Formula  Symmetry  Theory  Remark  me* [m₀]
Rb2LaBiSe4  P2/m  WC  doubtful  0.27
Ge4SF6  R3  HSE06+D3(BJ)  -  0.91
orthorhombic AgBr3Fr4  Cmmm, orthorhombic  DFT (PBEsol)  -  0.48
orthorhombic ordered KNa0.5Li0.5ZnS2  C222, orthorhombic  DFT (PBEsol)  -  0.25
monoclinic ordered AlTe0.5S0.5  C2/m, monoclinic  HSE06+D3(BJ)  -  0.40
hexagonal GdKPo2  P6_3/mmc, hexagonal  LDA+U  -  0.42
Na3YO3  Pm-3m  DFT (PBEsol)  -  0.37
Ca2HgO3  R-3m  DFT (r2SCAN)  -  0.89
MgVI3Br  C2/m  rVV10  doubtful  1.29
rhombohedral ordered MgSe0.5Te0.5  R-3m, rhombohedral  AM05  -  0.24
monoclinic BiS2Te  C2, monoclinic  optB86b-vdW  -  0.33
hexagonal FrI3Zn  P6_3/mmc, hexagonal  optB88-vdW  -  0.60
tetragonal Ag2AsLiSe4  I-4, tetragonal  hybrid DFT (HSE06)  -  0.19
Ca2HgZn3O6  P3m1  DFT (r2SCAN)  -  0.22
trigonal FIrS  P3m1, trigonal  vdW-DF-C09  -  1.08
monoclinic In3N6Sc2Y  C2/m, monoclinic  DFT (PBEsol)  doubtful  0.65